{"compound": "bixbyite In2O3", "space_group": "Ia-3", "system": "Bi on In's site, on the 24d site with 6 O neighbours at a mean 2.19 Å", "method": "r2SCAN with HSE06 band edges", "remark": "a further charge may be stable", "highest stable charge state [e]": 2, "lowest thermodynamically stable charge state [e]": 0.00}
{"compound": "4H-SiC", "space_group": "P63mc", "system": "Gd on Si's site, on the 2a site with 4 C neighbours at a mean 1.88 Å", "method": "DFT-HSE06", "remark": "not checked against measurements", "highest stable charge state [e]": 1, "lowest thermodynamically stable charge state [e]": -1}
{"compound": "rhombohedral moly disulfide", "system": "Al incorporated on the Mo sublattice (AlMo)", "method": "DFT-HSE06", "remark": "not checked against measurements", "highest stable charge state [e]": 0.00}
{"compound": "anatase titanium(IV) oxide", "space_group": "#141", "system": "Au incorporated on the Ti sublattice (AuTi)", "method": "DD-RSH-CAM", "remark": "a further charge may be stable", "highest stable charge state [e]": 1, "lowest thermodynamically stable charge state [e]": -3}
{"compound": "ferroelectric lithium metaniobate", "system": "Ta incorporated on the Nb sublattice (TaNb)", "method": "DD-RSH-CAM", "remark": "the carriers may be the host's own; a charge may not be stable; a further charge may be stable", "highest stable charge state [e]": 4}
{"compound": "B-ditantalum pentoxide", "system": "Cl incorporated on the O sublattice (ClO), on the 4e site with 2 Ta neighbours at a mean 1.91 Å", "method": "DFT-HSE06", "remark": "a further charge may be stable; this method missed its lab check", "highest stable charge state [e]": 1, "lowest thermodynamically stable charge state [e]": 0.00}
{"compound": "beta-gallium sesquioxide", "system": "Si incorporated on the O sublattice (SiO), on the 4i site with 3 Ga neighbours at a mean 1.87 Å", "method": "DFT-HSE06", "remark": "a lower state may be missing; a further charge may be stable", "highest stable charge state [e]": 4, "lowest thermodynamically stable charge state [e]": 0.00}
{"compound": "GeAsSe", "space_group": "#52", "system": "I incorporated on the Se sublattice (ISe)", "method": "DD-RSH-CAM", "remark": "this method missed its lab check", "highest stable charge state [e]": 1, "lowest thermodynamically stable charge state [e]": -1}
{"compound": "hexagonal boron nitride", "system": "S incorporated on the N sublattice (SN)", "method": "r2SCAN+rVV10 with HSE06 band edges", "remark": "this method missed its lab check", "highest stable charge state [e]": 1, "lowest thermodynamically stable charge state [e]": -1}
{"compound": "rhombohedral YOF", "space_group": "R-3m", "system": "Sn on Y's site", "method": "DD-RSH-CAM", "remark": "this method missed its lab check", "highest stable charge state [e]": 1, "lowest thermodynamically stable charge state [e]": -1}
{"compound": "YAl3N4", "space_group": "#8", "system": "C incorporated on the Y sublattice (CY), an ordered alloy", "method": "DD-RSH-CAM", "remark": "this method missed its lab check", "highest stable charge state [e]": 1, "lowest thermodynamically stable charge state [e]": -1}
{"compound": "1T-hafnium(IV) sulfide", "system": "Na in an interstitial position (Na_i)", "method": "DD-RSH-CAM", "remark": "a lower state may be missing; this method missed its lab check", "highest stable charge state [e]": 1, "lowest thermodynamically stable charge state [e]": 0.00}
{"compound": "o-hafnium(IV) oxide", "space_group": "#29", "system": "Pd incorporated on the Hf sublattice (PdHf)", "method": "DFT-HSE06", "remark": "the carriers may be the host's own; a charge may not be stable", "highest stable charge state [e]": 2}
{"compound": "Y3Al5O12 garnet", "system": "Mo incorporated on the Y sublattice (MoY)", "method": "r2SCAN with HSE06 band edges", "highest stable charge state [e]": 3, "lowest thermodynamically stable charge state [e]": -1}
{"compound": "2H-WS2", "space_group": "P63/mmc", "system": "Cl on S's site", "method": "DD-RSH-CAM", "remark": "this method missed its lab check", "highest stable charge state [e]": 1}
{"compound": "ferroelectric orthorhombic zirconium(IV) oxide", "system": "Er incorporated on the Zr sublattice (ErZr)", "method": "r2SCAN with HSE06 band edges", "remark": "this method missed its lab check", "highest stable charge state [e]": 1, "lowest thermodynamically stable charge state [e]": -1}
{"compound": "ordered In0.75Al0.25As", "space_group": "#215", "system": "Si incorporated on the In sublattice (SiIn), an ordered alloy", "method": "DFT-HSE06", "remark": "this method missed its lab check", "highest stable charge state [e]": 1, "lowest thermodynamically stable charge state [e]": 0.00}
{"compound": "magnesium monoxide", "system": "Cu incorporated on the Mg sublattice (CuMg)", "method": "DD-RSH-CAM", "remark": "the carriers may be the host's own; a charge may not be stable; this method missed its lab check", "highest stable charge state [e]": 2}
{"compound": "wurtzite GaN", "space_group": "P63mc", "system": "F on N's site", "method": "r2SCAN with HSE06 band edges", "remark": "a further charge may be stable", "highest stable charge state [e]": 2, "lowest thermodynamically stable charge state [e]": 0.00}
{"compound": "cubic carbon", "space_group": "Fd-3m, No. 227", "system": "erbium on a lattice site", "method": "DFT-HSE06", "remark": "a charge may not be stable; not checked against measurements", "highest stable charge state [e]": 2}
{"compound": "indium monophosphide", "system": "N in an interstitial position (N_i)", "method": "DFT-HSE06", "remark": "a lower state may be missing; this method missed its lab check", "highest stable charge state [e]": 1, "lowest thermodynamically stable charge state [e]": 0.00}
{"compound": "disilicon dinitride oxide", "space_group": "#36", "system": "B incorporated on the Si sublattice (BSi)", "method": "r2SCAN with HSE06 band edges", "remark": "a further charge may be stable; this method missed its lab check", "highest stable charge state [e]": 0.00, "lowest thermodynamically stable charge state [e]": -1}
{"compound": "alpha-tin(II) oxide", "system": "Zn in an interstitial position (Zn_i)", "method": "r2SCAN+rVV10 with HSE06 band edges", "remark": "a further charge may be stable; a lower state may be missing; this method missed its lab check", "highest stable charge state [e]": 2, "lowest thermodynamically stable charge state [e]": 0.00}
{"compound": "C40 moly disilicide", "system": "Cr in an interstitial position (Cr_i)", "method": "DFT-HSE06", "remark": "a lower state may be missing; a charge may not be stable; a further charge may be stable; this method missed its lab check", "highest stable charge state [e]": 1}